Simulation summary

P-doped 4H-SiC (P6₃mc, 1.56% of C sites substituted, 7.6×10²⁰ cm⁻³), dopants: neutral and periodic, site: hexagonal, neighbors: 4 Si, lattice: undoped r2SCAN, site symmetry: 3m, SOC: off
functional: r²SCAN
remark: the same calculation in HSE06 missed its lab check; another form is close in energy, and other methods may prefer it
theoretical ΔE_g on doping (host-like band edges): -0.078 eV

amorphous Si40C44H60 (SiC:H, [H] = 42 at.%), reaction Si-Si + HCl → Si-Cl + H-Si of one molecule with one Si-Si bond, one site selected for a low-lying transition state, d(Si–Si) = 2.28 Å, attacked Si with 2 C and 2 Si neighbors, leaving Si with 3 C and 1 Si, ∠ at the latter = 103°, 112° and 117° from this bond
functional: rev-vdW-DF2 on r2SCAN+rVV10 geometries
remark: not checked against measurements; the glass is a bond-switching model
energy of the pre-reaction complex relative to the gas-phase molecule and the bare glass: 0.30 eV

aqueous reaction SiF3(N(SiH3)2) + H2SO4 → SiF3(OS(O)2(OH)) + SiH3(NHSiH3), undissociated species, c = 1 mol/L, pure H2O as implicit solvent only
functional: DLPNO-CCSD(T)/CBS//B3LYP-D4 plus ωB97M-V/SMD solvation
remark: checked against only a few measurements
ΔG_rxn at 25 °C: 9.1 kJ mol⁻¹

orthorhombic antipolar HfO2 (space group No. 61, Pbca) containing barium on 3.12% of its cation sites and charge-balancing oxygen vacancies on 1.56% of its O sites, Hf31BaO63 SQS supercell, one configuration, matched to the polar phase's (001) plane at -1% biaxial strain, own lowest-energy orientation
functional: r2SCAN+rVV10
remark: not checked against measurements
shortest pseudocubic lattice parameter: 4.969 Å
middle pseudocubic lattice parameter: 5.103 Å
longest cell edge in the pseudocubic setting: 5.200 Å